First-principles data

vacant Si site on the Si-terminated (011) facet of IrSi (structure type MnP), ideal cut, lowest-energy termination
functional: r2SCAN + transition-state theory with r2SCAN vibrations
remark: this method missed its lab check on pure metals' adatoms; the perfect crystal would probably distort at 0 K; the crystal distorts easily, so it may depend on the cell; may not be converged with the cell's size
log10 of the mass-transfer surface diffusivity δs·Ds in cm^3/s across [100] at 100 °C, stoichiometric composition: -45.2
log10 of the mass-transfer surface diffusivity δs·Ds in cm^3/s across [100] at 300 °C, stoichiometric composition: -32.8
log10 of the mass-transfer surface diffusivity δs·Ds in cm^3/s across [100] at 400 °C, stoichiometric composition: -29.4

the Ca vacancy on Ca/Si-terminated CrB-type CaSi(001), ideal cut
functional: PBEsol + transition-state theory with r2SCAN vibrations
remark: the same calculation in r2SCAN missed its lab check on pure metals' adatoms; its lowest form is Si vacancy plus Si on Ca's site; a lower path may exist; may not be converged with the cell's size; this ideal face wouldn't be stable in equilibrium
log10 of the mass-transfer surface diffusivity δs·Ds in cm^3/s across [100] at 100 °C, stoichiometric composition: -54.0
log10 of the mass-transfer surface diffusivity δs·Ds in cm^3/s across [100] at 300 °C, stoichiometric composition: -38.1
log10 of the mass-transfer surface diffusivity δs·Ds in cm^3/s across [100] at 400 °C, stoichiometric composition: -33.7

Si adatom on Ni/Si-terminated fluorite NiSi2(331), ideal cut, lowest-energy termination
functional: PBEsol + transition-state theory with r2SCAN vibrations
remark: the same calculation in r2SCAN missed its lab check on pure metals' adatoms; which defect holds an off-stoichiometry is unsure; this ideal face wouldn't be stable in equilibrium
log10(δD_s / cm³ s⁻¹) at 100 °C along [-110], stoichiometric crystal: -22.3
log10(δD_s / cm³ s⁻¹) at 300 °C along [-110], stoichiometric crystal: -18.0
log10(δD_s / cm³ s⁻¹) at 400 °C along [-110], stoichiometric crystal: -16.8